Simulation summary

[WC] Mg2IrCuN2 (Pmmm) (remark: doubtful: it includes the strain energy of another functional's geometry): formation enthalpy = -0.19 eV per atom